Crystal & Space group & Theory & Highest polar longitudinal frequency [cm-1] \\
\hline
SnB$_2$O$_3$F$_2$ & P31m, no. 157 & r2SCAN & 1203 \\
Cs$_2$VF$_6$ & Cmcm, no. 63 & r2SCAN+U and HSE06 & 701 \\